Simulation summary

| compound | case | functional | remark | core-level O 1s binding-energy shift (relative to its element's mean in the defect-free film) [eV] |
|---|---|---|---|---|
| amorphous-phase InGaZnO₄ | O atom (of a hydroxyl; neighbours Ga at 1.90 Å (which has 4 O), In at 2.29 Å (5 O); H at 0.985 Å; 0.98 Å from the defect) at interstitial H (charge +1; as a hydroxyl; nearest metals Ga at 2.4 Å, Zn at 2.5 Å, In at 2.7 Å, Ga at 2.8 Å and In at 3.1 Å) | LAK ΔSCF on r2SCAN geometries | a learned potential made the glass; without the cell's charged background, about 0.2 eV higher per unit of positive charge | 1.32 |